Calculated properties

[r2SCAN-D4//ωB97X-D3(BJ)] the gas-phase dissociative ionization e⁻ + ZnF(NH2) → ZnF + NH2⁺ + 2 e⁻ (remark: not checked against measurements): thermochemical threshold energy at 0 K = 14.43 eV
[DD-PBE0 on HSE06 geometries] diamond cubic Si [Fd-3m], interstitial Ta, charge +2, spin 3/2, about Td symmetry, nucleus: Si with 4 Si at 2.35 to 2.36 Å, 4.54 Å from the atom with the most spin, mean of 12 alike (remark: sensitive to the k-mesh; the isotropic part lacks core polarization): isotropic ²⁹Si hyperfine coupling a = -2.85 MHz, axial ²⁹Si hyperfine coupling b (A∥ = a + 2b) = 0.14 MHz
[PBEsol + transition-state theory with r2SCAN vibrations] ScSi [Cmcm], 0.2 at.% excess Sc (remark: the same calculation in r2SCAN missed its lab check on diffusion in compounds; a lower path may exist): Arrhenius activation energy at 300 °C of the net-transport (not tracer) diffusivity of Si (along a) = 3.36 eV, log10 of the net-transport (not tracer) diffusivity of Si in cm²/s at 100 °C (along a) = -47.5, log10 of the net-transport (not tracer) diffusivity of Si in cm²/s at 300 °C (along a) = -31.6, log10 of the net-transport (not tracer) diffusivity of Si in cm²/s at 400 °C (along a) = -27.3
[PBEsol] alpha-Al, substitutional Ge impurity (Ge(Al)) (remark: this method missed its lab check): change in formation energy at a hydrostatic volume change of -1.5% = 14 meV, change in formation energy at a hydrostatic volume change of +1.5% = -14 meV, change in formation energy at -2% biaxial strain in the (111) plane = 20 meV, change in formation energy at +2% biaxial strain in the (111) plane = -20 meV, change in formation energy at -1% strain under uniaxial stress along [100] = 3 meV, change in formation energy at +1% strain under uniaxial stress along [100] = -2 meV